Calculated properties

DFT-r2SCAN gives CsBr2 [C2/m] a V/N of 47.0 A^3/atom.
MACE-MPA-0 (machine-learned potential) gives V3FePt12 [P4/mmm] a polycrystalline shear modulus in the Voigt-Reuss-Hill approximation of 110.8 GPa, an E_VRH of 290.0 GPa, a stiffness matrix element C11 of 365.3 GPa, a stiffness matrix element C12 of 196.9 GPa, a stiffness matrix element C13 of 197.0 GPa and a stiffness matrix element C33 of 365.0 GPa.